Task: estimate the r2SCAN result for CuAl2Hf2N5 (R-3m).
Answer: volume 11.8 Å³/atom

Task: estimate the r2SCAN+rVV10 result for AgSb2Se6 (P-31m).
Answer: volume 23.5 Å³/atom

Task: estimate the r2SCAN+rVV10 result for GeMoO5 (P4/n).
Answer: volume 12.0 Å³/atom

Task: estimate the r2SCAN+rVV10 result for Nb₂CBi₂ (R3̄m).
Answer: volume 20.8 Å³/atom